r²SCAN+U predicts that SnV₃O₉ in Cc has an atomic volume of 13.2 Å^3/atom.

r²SCAN gives Hf3Sn in P63/mmc a theoretical density of 12.69 g/cm3, a formation energy with respect to competing phases of 37 meV per atom, an E_coh per atom of 5.88 eV/atom and a DOS at E_F of 0.68 per eV per atom.